We ran r²SCAN+rVV10 on C16H8O10V2 in I4_122 and found that its electron mass (in the ab plane) is 40 m_e and its electron mass (along c) is 3.1 m_e.